formula, space group, method, remark, Voigt-Reuss-Hill Poisson ratio ν_VRH, longitudinal sound speed in the polycrystalline material [km s⁻¹], transverse sound velocity vt of the polycrystalline aggregate [km s⁻¹], θD from elastic constants [K]
Hf3ZrMn2GaSb2, Amm2, r2SCAN meta-GGA, not the ground state, 0.332, 3.882, 1.945, 235.6